Computed values

* IrSi in Pnma, 0.2 at.% excess Si: r²SCAN + transition-state theory with r²SCAN vibrations (remark: this method missed its lab check on diffusion in compounds; the perfect crystal would probably distort at 0 K; a lower path may exist; the crystal distorts easily, so it may depend on the cell; may not be converged with the cell's size) E<sub>a</sub>(Ir, ∥ c, 300 °C) for net transport, non-tracer 3.26 eV, log10 D_Ir (cm²/s) at 100 °C, ∥ c, net transport, not tracer -48.4, log10 D_Ir (cm²/s) at 300 °C, ∥ c, net transport, not tracer -33.0, log10 D_Ir (cm²/s) at 400 °C, ∥ c, net transport, not tracer -28.7, frequency factor D<sub>0</sub> for net transport of iridium along c, as distinct from tracer diffusion 5e-05 cm²/s, ΔV* for Ir diffusion ∥ c (net transport, not tracer) 0.94 atomic volumes